DFT-LDA run on a bilayer of boron phosphide on WSSe (Se-W-S from the bottom) midway between AbA Bc and AbA Ca stacking, sites lettered from the bottom, anions in capitals, strained to a common lattice (remark: not checked against measurements) finished: ΔE relative to AbA Bc stacking = 29.46 meV per unit cell, interlayer distance between facing atomic planes = 3.390 angstrom, potential step ΔV (upper minus lower vacuum) = -526.5 mV